Simulation summary

hybrid DFT (HSE06) predicts that CaO2 (No. 71) has a volume of 12.8 Å3/atom.

DFT (r2SCAN) gives vanadium substituting for Ti in Zr2Ti3Ir (No. 166) (1 in every 12 substituted) a substitutional energy of 0.18 eV.

DFT (r2SCAN) predicts that a neutral Rh vacancy defect (Vac_Rh) (site 1 of 5) in MoFeRh14 (No. 123) (32-atom host supercell) has a density of states within about 0.4 eV of the Fermi energy of 1.108 states/eV per atom, a spin polarisation in the vicinity of the Fermi level of 3.48 %, a total magnetic moment per cell of 8.973 μB and a largest atomic spin magnetic moment of 3.482 μB.

DFT (r2SCAN) gives Ta substituting for Nb (Ta_Nb) in NbCo4Ni (No. 216) (1 in every 4 substituted) a density of states within about 0.4 eV of the Fermi energy of 1.070 states/eV per atom, a spin polarisation in the vicinity of the Fermi level of -59.05 %, a total magnetic moment per cell of 24.84 μB and a largest atomic spin magnetic moment of 1.760 μB.

DFT (r2SCAN) gives Al substituting for Ge (Al_Ge) in LaAg2SnGe (No. 107) (1 in every 5 substituted) a density of states within about 0.4 eV of the Fermi energy of 0.283 states/eV per atom.

PET-OMAD-S (machine-learned potential) gives a neutral As vacancy in Al2PAs (R-3m) (32-atom cell, from the pure elements) a defect formation energy of 1.37 eV.

PBEsol+SOC gives a neutral Ir-on-Na antisite (Ir_Na) in NaRaIrH6 (No. 216) (36-atom host supercell) (remark: doubtful: the moment doesn't fit the electron count, so bands are partly filled on this k-mesh) a calculated max. energy gap near E_F of 0.649 eV and a calculated HOMO-LUMO energy gap ΔE_HL of 0.035 eV.

hybrid DFT (HSE06) predicts that the (11-20) surface of Ba2AuCuAs2 (P-6m2) (11.0 Å film) has a valence band maximum below the vacuum level of 3.49 eV.

DFT (LDA) predicts that In4AlPSb4 (No. 160) has a density of states within about 0.4 eV of the Fermi energy of 0.060 states/eV per atom.

DFT (LDA) gives the (100) facet of Ti2Co2Al (No. 127) (film thickness 10.1 Å) a density of states within about 0.2 eV of the Fermi energy of 0.747 states/eV per atom.

DFT (PBEsol) gives the (100) facet of perovskite LaYO3 (film thickness 12.1 Å) a surface energy of 1.02 J/m^2.

r2SCAN+rVV10 gives a neutral Ge vacancy (site 4 of 4) in Ge3Si2 (I-4m2) (30-atom cell, Ge-rich) a defect formation energy of 3.94 eV.

DFT (r2SCAN) gives a neutral Ti-on-Al antisite (Ti_Al) (site 2 of 2) in Sc12TiAl3 (No. 123) (32-atom supercell, elemental reference states) a defect formation energy of 1.83 eV.

DFT (r2SCAN) predicts that Ca substituting for Sr in Sr2Pd4InAs3 (C222) (1 in 6) has a lattice constant a of 6.162 Å, a cell length b of 6.171 Å, a lattice constant c of 10.75 Å, a mean dopant–neighbour distance over the 17 closest atoms of 3.401 Å and a lattice volume change on a per-atom basis of -0.768 %.

DFT (LDA) gives a neutral Ge vacancy defect (Vac_Ge) (site 4 of 5) in Ge9C (No. 8) (30-site supercell, μ_Ge at the Ge-rich limit) (remark: doubtful: it includes the strain energy of another functional's geometry) a defect formation energy of 2.27 eV.

AM05 predicts that a neutral Pd-on-As antisite (4-fold site) in Sr2Pd4PAs3 (P-4m2) (40-atom cell, from the pure elements) (remark: doubtful: it includes the strain energy of another functional's geometry) has a defect formation energy of 1.27 eV.

DFT (PBEsol) predicts that the (11-20) facet of PdNi6 (No. 166) (film thickness 3.8 Å) has a mean nearest-neighbour distance of 2.339 Å, a film thickness (nucleus to nucleus) of 2.823 Å and a minimum interatomic distance of 2.234 Å.

v2-sregTM predicts that ordered Zr0.5Ti0.5Te2 (No. 10) has a density of states within about 0.4 eV of the Fermi energy of 0.426 states/eV per atom.

ωB97X predicts that a neutral Mg-on-Sn antisite (Mg_Sn) in MgSnSi2O6 (No. 15) (60-atom host supercell) has a calculated max. energy gap near E_F of 9.531 eV and a calculated HOMO-LUMO energy gap ΔE_HL of 9.531 eV.

DFT (r2SCAN) predicts that Li2AlGaSe4 (No. 7) has a directional harmonic mean hole mass ⟨1/m_h*⟩⁻¹ of 0.547 m_e.

hybrid DFT (HSE06) gives a neutral Sc-on-Sr antisite (Sc_Sr) in Sr2ScTiO6 (No. 12) (30-atom supercell, elemental reference states) (remark: doubtful: it includes the strain energy of another functional's geometry) a defect formation energy of -3.81 eV.

MS0 gives Te substituting for P (Te_P) in a sheet of LiAlP2S6 (1 in every 8 substituted) (remark: doubtful: it includes the strain energy of another functional's geometry) a substitutional energy of 3.28 eV.

vdW-DF2 gives a neutral Y interstitial in Y4ScP5 (I4/m) (30-atom cell) a density of states within about 0.4 eV of the Fermi energy of 0.264 states/eV per atom.

r2SCAN+rVV10 gives V3MnGa2C2 (No. 156) a density of states within about 0.4 eV of the Fermi energy of 0.451 states/eV per atom, a spin polarisation in the vicinity of the Fermi level of -18.65 % and a largest atomic spin magnetic moment of 2.702 μB.

rVV10 predicts that a 2D form of SnGeS2Se2 (No. 11) (3L) has a cleaving energy of 0.40 J/m^2.

hybrid DFT (HSE06) gives the (10-10) facet of MgZn2-type ScTc2 (film thickness 13.5 Å) a WF of 3.64 eV.

hybrid DFT (HSE06) gives the (11-20) facet of BaLaNO (No. 160) (film thickness 5.7 Å) a surface energy of 1.10 J/m^2.

DFT (PBEsol) predicts that ScPdIn5 (No. 123) has a density of states within about 0.4 eV of the Fermi energy of 0.406 states/eV per atom.

hybrid DFT (HSE06) gives Ga substituting for Zn (Ga_Zn) in Ba4Au3Zn (No. 25) (1 in every 4 substituted) a density of states within about 0.4 eV of the Fermi energy of 0.627 states/eV per atom.

hybrid DFT (HSE06) gives a neutral Cu-on-Mg antisite (Cu_Mg) in SrMgCu2 (No. 194) (32-atom host supercell) a density of states within about 0.4 eV of the Fermi energy of 0.396 states/eV per atom.

DFT (LDA) predicts that the (110) facet of Ti2TaIr (No. 123) (film thickness 6.5 Å) has a WF of 4.58 eV.

r2SCAN+SOC predicts that the (100) facet of Y2Pd2In (No. 127) (film thickness 7.7 Å) has a density of states within about 0.2 eV of the Fermi energy of 0.611 states/eV per atom.